First-principles data

Ni1 O6 Sr4 in R-3c, no. 167
functional: r2SCAN+U
electron mass m* in the basal (ab) plane: 3.7 mₑ
electron effective mass along [001]: 4.3 mₑ

Br2 Cl1 Cs1 Sr1 in P4/mmm, no. 123
functional: r2SCAN+rVV10
electron mass m* in the basal (ab) plane: 0.39 mₑ
electron effective mass along [001]: 0.40 mₑ

RbMnInCl4 in P21/m
functional: r2SCAN+U+rVV10
electron effective mass m_e* at 6° from a: 0.74 mₑ
electron effective mass along the b axis: 1.7 mₑ
electron effective mass along a direction 6° from the reciprocal axis c*: 2.9 mₑ

Mn1 O2 in R-3m, no. 166
functional: r2SCAN+U+rVV10
electron mass m* in the basal (ab) plane: 0.82 mₑ
electron effective mass along [001]: 1.4 mₑ